- wurtzite CdS in P6_3mc: HSE calculated band gap 1.88 eV [measured: band gap = 2.4 eV (bulk)]